First-principles data

compound & symmetry & case & theory & result & measured \\
\hline
LaAlS3 & Pnma & - & DFT-PBE & E_form -1.62 eV per atom & - \\
CaCd(SeO3)2 & P2_1/c & - & DFT-r2SCAN & net magnetic moment μ 0.00 μB per atom & - \\
GdAgHg6 & Fm-3m & - & a learned potential, on a structure that the potential relaxed and DFT didn't & volume after relaxation with a machine-learning interatomic potential instead of DFT 22.13 Å3/atom; E_f (MLIP energy and geometry, not DFT-relaxed) -0.158 eV per atom; MLIP energy above competing phases (MLIP-relaxed structure, no DFT relaxation) 91 meV per atom & - \\
LaPtGa & Pnma & no spin & DFT-r2SCAN & computed energy gap 0.00 eV & - \\
Pt3Pb4Bi & P63/mmc & - & DFT-r2SCAN & shear modulus of elasticity 20 GPa; elastic modulus (E) 55 GPa & - \\
K2FeSe2 & Ibam & - & DFT-r2SCAN & cell volume per atom 29.0 Å3/atom & - \\
2H-TaTe2 & - & - & r2SCAN+rVV10 & theoretical density 8.76 g/cm3; total DOS at the Fermi energy 0.49 per eV per atom & TaTe2 (monoclinic, C2/m): density 9.4 g/cm³ (298 K) \\
NiAs-type FeSb & - & - & DFT-r2SCAN & cell volume per atom 18.5 Å3/atom & - \\
TlAu2(CN)3 & R3m & - & DFT-r2SCAN & cell volume per atom 20.9 Å3/atom & - \\
KGa(CO3)2 & R-3 & - & DFT-r2SCAN & net magnetic moment μ 0.00 μB per atom & - \\
Mn3Al2Si4 & C222 & - & DFT-r2SCAN & cell volume per atom 11.9 Å3/atom & - \\
NaInCr2O8·2H2O & C2/m & - & DFT-r2SCAN & bulk modulus B 45 GPa & - \\
V3B4 & Immm & - & DFT-PBE & E_form -0.83 eV per atom & formation enthalpy -486.6 kJ/mol (298 K) \\
Na2CuPdCl6 & P2_1/m & - & r2SCAN+rVV10 & theoretical density 3.04 g/cm3; cohesive energy E_c 3.15 eV per atom & - \\
AgInSn2O6 & C2/m & - & a learned potential, on a structure that the potential relaxed and DFT didn't & volume after relaxation with a machine-learning interatomic potential instead of DFT 16.28 Å3/atom; E_f (MLIP energy and geometry, not DFT-relaxed) -1.543 eV per atom; MLIP energy above competing phases (MLIP-relaxed structure, no DFT relaxation) 162 meV per atom & - \\
Ca3Bi6Te2Cl8 & P-3m1 & no spin & r2SCAN+rVV10 & computed energy gap 1.23 eV & - \\